Simulation summary

Calculations on the breaking of the Si-O bond in a cluster model of SiO2, Si(OSiH3)F2-OSiH3, on reaction with HF in the aqueous phase (plus 2 explicit H2O, etchant conc. 1 M, proceeding associatively) with ωB97M-V/C-PCM//B3LYP-D4 (remark: this method missed its lab check; rough, as its top isn't a saddle) yield a Gibbs free energy barrier at 25 °C (largest rise from the reactants or any preceding minimum) of 60.3 kJ/mol and a log10(k_Eyring/s⁻¹) per bond at 25 °C with 1 mol/L etchant of 2.2.
With ωB97M-V/C-PCM//B3LYP-D4, we obtain for the aqueous cleavage of the Si-O bond of Si(CH2SiH3)(OH)2-OSiH3 (a cluster model of a low-k film or a silane's monolayer) by H3PO4 (3 added explicit waters, c(etchant) = 1 mol/L, associative path instead of the lowest path located) (remark: this method missed its lab check) a Gibbs free energy barrier at 25 °C (largest rise from the reactants or any preceding minimum) of 87.8 kJ/mol.
With ωB97M-V/SMD//B3LYP-D4, we obtain for the aqueous cleavage of the Zr-O bond of ZrF3-OZr(OH)3 (a cluster model of ZrO2) by F⁻ (3 further explicit waters, etchant at 1 mol/L, a path on which the metal first binds the new group) (remark: this method missed its lab check; the metal has fewer neighbors than in many solids, so may react far more easily than its film; the metal may hold too few waters; ωB97M-V's barriers on metals are below measured ones; forms with a further bridge, which can be much lower, were left out) a Gibbs free energy barrier at 25 °C (largest rise from the reactants or any preceding minimum) of 69.2 kJ/mol and a log10(k_Eyring/s⁻¹) per bond at 25 °C with 1 mol/L etchant of 0.7.
With LC-ωPBE-D3(BJ)/SMD//B3LYP-D4, we obtain for the wet-etch step in which aqueous F⁻ together with NH4⁺ breaks the Si-O bond of Si(OSiH3)(OH)2-OSiH3 (cluster model for SiO2) (associative mechanism, 3 additional explicit waters, preformed etchant complex at 1 mol/L) (remark: this method missed its lab check) a Gibbs free energy barrier at 25 °C (largest rise from the reactants or any preceding minimum) of 71.4 kJ/mol and a log10 of the pseudo-first-order Eyring rate constant per bond in s⁻¹ at 25 °C and 1 mol/L preassociated etchant of 0.3.
Calculations on the oxidation of the Ge–Ge bond in the Ge model cluster GeH2F-GeH3 by aqueous H2O2 (3 extra explicit H2O, [etchant] = 1 M, multistep oxidation pathway) with PBE0-D3(BJ)/SMD//B3LYP-D4 (remark: this method missed its lab check; ωB97M-V's barriers for Ge and SiGe are far above those from measured etch rates) yield a Gibbs free energy barrier at 25 °C (largest rise from the reactants or any preceding minimum) of 117.4 kJ/mol and a log10(k_Eyring/s⁻¹) per bond at 25 °C with 1 mol/L etchant of -7.8.
Calculations on splitting of SiF3–CH3 (a cluster mimicking low-k organosilica) at the Si–C bond by HF2⁻ under aqueous conditions (plus 2 explicit H2O, etchant conc. 1 M, proceeding associatively) with DLPNO-CCSD(T)/CBS//B3LYP-D4 plus ωB97M-V/SMD solvation (remark: this method missed its lab check) yield a Gibbs free energy barrier at 25 °C (largest rise from the reactants or any preceding minimum) of 127.5 kJ/mol and a log10(k_Eyring/s⁻¹) per bond at 25 °C with 1 mol/L etchant of -9.5.
With ωB97M-V/C-PCM//B3LYP-D4, we obtain for the breaking of the Si-Ge bond in a cluster model of SiGe, SiH(OH)2-GeH3, on reaction with HF in the aqueous phase (plus 3 explicit H2O, etchant conc. 1 M, proceeding associatively) (remark: this method missed its lab check; ωB97M-V's barriers for Ge and SiGe are far above those from measured etch rates) a Gibbs free energy barrier at 25 °C (largest rise from the reactants or any preceding minimum) of 66.0 kJ/mol and a log10(k_Eyring/s⁻¹) per bond at 25 °C with 1 mol/L etchant of 1.2.
With DLPNO-CCSD(T)/CBS//B3LYP-D4 plus ωB97M-V/SMD solvation, we obtain for aqueous Si–F bond breaking by H2O with HF as promoter in Si(SiH3)3–F (cluster model for Si following halogen-based etching) (plus 3 explicit H2O, etchant conc. 1 M, proceeding associatively) (remark: this method missed its lab check) a Gibbs free energy barrier at 25 °C (largest rise from the reactants or any preceding minimum) of 88.1 kJ/mol and a log10(k_Eyring/s⁻¹) per bond at 25 °C with 1 mol/L etchant of -2.6.
With r2SCAN-D4/SMD//B3LYP-D4, we obtain for Ge-Ge bond cleavage by F⁻ in the germanium cluster model Ge(GeH3)F2-GeH3 in water (plus 3 explicit H2O, etchant conc. 1 M, proceeding associatively) (remark: this method missed its lab check; B3LYP-D4 and ωB97M-V disagree, so the saddle may be misplaced; ωB97M-V's barriers for Ge and SiGe are far above those from measured etch rates) a Gibbs free energy barrier at 25 °C (largest rise from the reactants or any preceding minimum) of 117.2 kJ/mol and a log10(k_Eyring/s⁻¹) per bond at 25 °C with 1 mol/L etchant of -7.7.
With ωB97M-V/SMD//B3LYP-D4, we obtain for wet-chemical scission of the organosilicate low-k model compound Si(OSiH3)2(CH3)–OSiH3 at its Si–O bond by OH⁻ plus N(CH3)4⁺ in aqueous medium (associative mechanism, 3 additional explicit waters, preformed etchant complex at 1 mol/L) (remark: this method missed its lab check) a Gibbs free energy barrier at 25 °C (largest rise from the reactants or any preceding minimum) of 53.6 kJ/mol and a log10 of the pseudo-first-order Eyring rate constant per bond in s⁻¹ at 25 °C and 1 mol/L preassociated etchant of 3.4.
Calculations on the splitting of the silicon model compound Si(OH)3-SiH3 at the Si-Si bond by HF in water (plus 2 explicit H2O, etchant conc. 1 M, proceeding associatively) with ωB97M-V/SMD//B3LYP-D4 (remark: this method missed its lab check) yield a Gibbs free energy barrier at 25 °C (largest rise from the reactants or any preceding minimum) of 83.1 kJ/mol, a log10(k_Eyring/s⁻¹) per bond at 25 °C with 1 mol/L etchant of -1.8 and a log10 k_Eyring (second order, per bond, k in L mol⁻¹ s⁻¹, dilute limit, 25 °C) of -1.8.
With PBE0-D3(BJ)/SMD//B3LYP-D4, we obtain for the oxidative attack of aqueous HO2⁻ on the Ge–Si bond of the Ge(SiH3)2F–SiH3 cluster model of SiGe (alternative path (not the lowest found) via multi-step oxidation, 3 extra explicit waters, 1 M etchant) (remark: this method missed its lab check; rough, as a constrained structure stands in for a saddle; ωB97M-V's barriers for Ge and SiGe are far above those from measured etch rates) a Gibbs free energy barrier at 25 °C (largest rise from the reactants or any preceding minimum) of 32.0 kJ/mol.